We ran r2SCAN+rVV10 on Cu2HgSiTe2Se2 (Fmm2) and found that its bulk modulus K is 61 GPa.

When Cs3IrCl7 (P4/mbm) is calculated with r2SCAN+rVV10, the energy above the hull (EAH) is 32 meV per atom, the cohesion energy is 3.40 eV atom⁻¹, the crystal density is 4.05 g/cm^3 and the DFT+SOC formation energy is -1.680 eV atom⁻¹.

When tetragonal Y2ScCu3Ga4 (P-4m2, no. 115) is calculated with r2SCAN, the mean Bader basin volume V_Bader of Y is 16.3 Å3, the mean Bader basin volume V_Bader of Sc is 12.0 Å3, the mean Bader basin volume V_Bader of Cu is 18.2 Å3 and the mean Bader basin volume V_Bader of Ga is 20.6 Å3.

We ran r2SCAN on tetragonal Sr2Pd4Ga3Si (P-4m2, no. 115) and found that its second-order elastic constant C11 is 135 GPa, its second-order elastic constant C12 is 54.6 GPa, its second-order elastic constant C13 is 80.6 GPa, its second-order elastic constant C33 is 113 GPa, its second-order elastic constant C44 is 33.9 GPa and its second-order elastic constant C66 is 8.2 GPa.